[transition-state theory on r²SCAN+rVV10] bare W(110), reaction Al(iBu)3 → Al(iBu)2* + iBu* (Al(iBu)3 = triisobutylaluminium) at a full inhibitor layer of aniline (bound by aniline → C6H6N* + ½ H2; 2.7 per nm²), less one molecule per cell,, 1.48 nm² cell, gas at 10 Pa (remark: not checked against measurements; from a constrained structure, not a true saddle; with estimated vibrations): Arrhenius activation energy of the reaction from the adsorbed state (250 °C) = 0.43 eV, log10 of the prefactor of the reaction from the adsorbed state in s⁻¹ (250 °C) = 11.8, log10 of the rate constant of the reaction from the adsorbed state in s⁻¹ (250 °C) = 7.6, log10 of the reverse rate constant in s⁻¹ (250 °C) = 6.3, log10 of the forward rate per site in s⁻¹, ignoring the reverse reaction (250 °C) = 4.2
[optB88-vdW//r²SCAN+rVV10] (1̄11) facet of monoclinic HfO₂ bearing 2.3 terminal and 2.3 bridging hydroxyl (OH) groups per square nanometer, reaction O-[C3H9Si]* + MoO2Cl2 → O-MoOCl2(O[C3H9Si])* at a full inhibitor layer of (dimethylamino)trimethylsilane (bound by SiMe3(NMe2) + H* → SiC3H9* + C2H7N; 3.1 per nm²), less one molecule per cell,, supercell area of 1.31 nm² (remark: not checked against measurements; a higher saddle may lie on the way; the reference layer relaxed to a lower form): transition-state energy (relative to the separated reactants) = -1.07 eV, activation barrier (from the adsorbed state) = 0.74 eV
[transition-state theory on r²SCAN+rVV10] bare Cu(111) surface, reaction Cu(hfac)2 → Cu(hfac)* + hfac* (Cu(hfac)2 = bis(hexafluoroacetylacetonato)copper) at a full inhibitor layer of butanethiol (bound by BuSH → C4H9S* + ½ H2; 6.1 per nm²), 1.48 nm² periodic slab, gas held at 10 Pa (remark: not checked against measurements; a surface atom is drawn up, over an unknown barrier; from a constrained structure, not a true saddle; the product can fall back, so it assumes a further step that takes 1 s; with estimated vibrations): log10 of the net rate per site in s⁻¹, ignoring competing reactions (150 °C) = -27.6, log10 of the net rate per site in s⁻¹, ignoring competing reactions (250 °C) = -25.0, log10 of the net rate per site in s⁻¹, ignoring competing reactions (350 °C) = -23.2
[transition-state theory on r²SCAN+rVV10] OH-terminated amorphous SiO₂ (4.1 OH nm⁻²), reaction O-[C3H9Si]* + Si(NCO)4 → O-Si(NCO)3* + [C3H9Si]NCO at a full inhibitor layer of (dimethylamino)trimethylsilane (bound by SiMe3(NMe2) + H* → SiC3H9* + C2H7N; 2.8 per nm²), 1.45 nm² periodic slab, gas held at 10 Pa (remark: not checked against measurements; an unconfirmed saddle; one patch of a glass that a learned potential made; the separated products may be too high; the slab has a lower form; with estimated vibrations): log10 of the net rate per site in s⁻¹, ignoring competing reactions (150 °C) = -24.5, log10 of the net rate per site in s⁻¹, ignoring competing reactions (250 °C) = -20.5, log10 of the net rate per site in s⁻¹, ignoring competing reactions (350 °C) = -17.8
[transition-state theory on optB88-vdW//r²SCAN+rVV10] bare TiN(100), reaction Mo(CO)6 → Mo(CO)5* + CO* at a full inhibitor layer of ethanol (bound by EtOH → C2H5O* + ½ H2; 6.7 per nm²), 1.78 nm² cell, gas at 10 Pa (remark: not checked against measurements; from a constrained structure, not a true saddle; its electronic state is in doubt; the product can fall back, so it assumes a further step that takes 1 s; with estimated vibrations): log10 of the net rate per site in s⁻¹, ignoring competing reactions (150 °C) = -20.5, log10 of the net rate per site in s⁻¹, ignoring competing reactions (250 °C) = -19.6, log10 of the net rate per site in s⁻¹, ignoring competing reactions (350 °C) = -18.9
[rev-vdW-DF2//r²SCAN+rVV10] bare Ru(0001) surface, reaction Co(CO)3(NO) → Co(CO)3* + NO* at a full inhibitor layer of (dimethylamino)trimethylsilane (bound by SiMe3(NMe2) → SiC5H14N* + ½ H2; 1.9 per nm²), supercell area of 1.57 nm² (remark: not checked against measurements; from a constrained structure, not a true saddle; the inhibitors move aside, over an unknown barrier; the top may be a constrained point on the way into the layer): transition-state energy (relative to the separated reactants) = 0.56 eV, shift of the transition-state energy by the inhibitor (inhibited less uninhibited surface, each at its best site) = 3.67 eV
[transition-state theory on ωB97M-V//r²SCAN+rVV10] amorphous Si3N4 with 4.3 NH2 and 4.3 NH per nm², HfCl4 adsorbed on a full inhibitor layer of phenol (bound by phenol → C6H5O* + H*; 1.7 per nm²), less one molecule per cell,, 1.16 nm² cell (remark: not checked against measurements; one patch of a glass that a learned potential made; the slab has a lower form; with estimated vibrations): Arrhenius activation energy of molecular desorption (250 °C) = 2.15 eV, log10 of the rate constant of molecular desorption in s⁻¹ (150 °C) = -6.8, log10 of the rate constant of molecular desorption in s⁻¹ (250 °C) = -1.9, log10 of the rate constant of molecular desorption in s⁻¹ (350 °C) = 1.4
[transition-state theory on r²SCAN+rVV10] bare Pt(111) surface, tetrakis(dimethylamido)hafnium adsorbed on a full inhibitor layer of butylphosphonic acid (bound by BuPO3H2 → PC4H10O3* + ½ H2; 4.8 per nm²), less one molecule per cell,, 1.67 nm² periodic slab, gas held at 10 Pa (remark: not checked against measurements; the reference layer relaxed to a lower form; with estimated vibrations): log10 of the equilibrium fractional coverage by the intact molecule, ignoring reactions (250 °C) = -5.7
[transition-state theory on r²SCAN+rVV10] bare cubic-phase TaN(100) with a distortion, reaction [C2H5O]* + Hf(NMe2)4 → NMe2* + [C2H5O]Hf(NMe2)3 (Hf(NMe2)4 = tetrakis(dimethylamido)hafnium) at a full inhibitor layer of ethanol (bound by EtOH → C2H5O* + ½ H2; 7.8 per nm²), less one molecule per cell,, 1.54 nm² periodic slab, gas held at 10 Pa (remark: not checked against measurements; a structure isn't fully relaxed; from a constrained structure, not a true saddle; its electronic state is in doubt; the final products' energy is unknown; the ideal slab's distortion is peculiar to this cell; with estimated vibrations): log10 of the net rate per site in s⁻¹, ignoring competing reactions (150 °C) = -57.9, log10 of the net rate per site in s⁻¹, ignoring competing reactions (250 °C) = -48.5, log10 of the net rate per site in s⁻¹, ignoring competing reactions (350 °C) = -42.1
[optB88-vdW//r²SCAN+rVV10] OH-terminated amorphous Al₂O₃ (7.2 OH nm⁻²), reaction MoF6 → MoF5* + F* at a full inhibitor layer of ethanol (bound by EtOH + OH* → C2H5O* + H2O; 5.4 per nm²), supercell area of 1.11 nm² (remark: not checked against measurements; one patch of a glass that a learned potential made; the slab has a lower form): shift of the transition-state energy by the inhibitor (inhibited less uninhibited surface, each at its best site) = 0.92 eV
[transition-state theory on optB88-vdW//r²SCAN+rVV10] bare Rh(111) surface, bis(ethylcyclopentadienyl)ruthenium adsorbed on a full inhibitor layer of butanethiol (bound by BuSH → C4H9S* + ½ H2; 7.0 per nm²), less one molecule per cell,, supercell area of 0.99 nm² (remark: not checked against measurements; its electronic state is in doubt; r2SCAN+rVV10's magnetism here may be an artefact; the reference layer relaxed to a lower form; with estimated vibrations): Arrhenius activation energy of molecular desorption (250 °C) = 0.81 eV, log10 of the rate constant of molecular desorption in s⁻¹ (150 °C) = 8.5, log10 of the rate constant of molecular desorption in s⁻¹ (250 °C) = 10.4, log10 of the rate constant of molecular desorption in s⁻¹ (350 °C) = 11.6
[transition-state theory on optB88-vdW//r²SCAN+rVV10] bare Mo(110) surface, reaction [C4H9S]* + Si(OH)(OtBu)3 → OH* + [C4H9S]Si(OtBu)3 (Si(OH)(OtBu)3 = tris(tert-butoxy)(hydroxy)silane) at a full inhibitor layer of butanethiol (bound by BuSH → C4H9S* + ½ H2; 5.9 per nm²), 1.54 nm² periodic slab, gas held at 10 Pa (remark: not checked against measurements; a surface atom is drawn up, over an unknown barrier; an inhibitor lifts off the surface, over an unknown barrier; from a constrained structure, not a true saddle; with estimated vibrations): Arrhenius activation energy of the reaction from the adsorbed state (250 °C) = 8.66 eV, log10 of the rate constant of the reaction from the adsorbed state in s⁻¹ (250 °C) = -71.2, log10 of the reaction probability per collision (250 °C) = -83.4
[optB88-vdW//r²SCAN+rVV10] bare C54-TiSi2(001), tricarbonyl(trimethylenemethane)ruthenium adsorbed on a full inhibitor layer of bis(dimethylamino)dimethylsilane (bound by SiMe2(NMe2)2 → SiC4H12N* + C2H6N*; 1.3 per nm²), 1.57 nm² cell (remark: not checked against measurements; includes a rearrangement of the surface; the adsorbed molecule has taken so much charge that it has all but reacted; the slab has a lower form): molecular adsorption energy (negative if bound) = -1.43 eV
[r²SCAN+rVV10] bare Ir(111) surface, reaction Hf(NMe2)4 → C8H23HfN4* + H* (by C-H scission; Hf(NMe2)4 = tetrakis(dimethylamido)hafnium) at a full inhibitor layer of aniline (bound by aniline → aniline*; 1.3 per nm²), less one molecule per cell,, supercell area of 1.59 nm²: reacting C-H distance at the transition state = 1.45 Å, reacting H-Ir distance at the transition state = 1.63 Å, reacting C-Ir distance at the transition state = 2.29 Å
[RPBE//r²SCAN+rVV10] bare TiC(100), reaction Ru(tmm)(CO)3 → C7H5O3Ru* + H* (by C-H scission; Ru(tmm)(CO)3 = tricarbonyl(trimethylenemethane)ruthenium), 1.21 nm² cell (remark: not checked against measurements): reaction energy (from the separated reactants to the adsorbed products, with the surface annealed) = 2.15 eV
[transition-state theory on optB88-vdW//r²SCAN+rVV10] amorphous WO3 with 4.1 OH per nm² (a model of tungsten's native oxide), carrying the product of Mo(C6H6)2 → Mo(C6H6)* + C6H6, H2 adsorbed, 1.46 nm² periodic slab, gas held at 10 Pa (remark: not checked against measurements; one patch of a glass that a learned potential made; the precursor's own reaction is doubtful): log10 of the equilibrium fractional coverage by the intact molecule, ignoring reactions (250 °C) = -7.6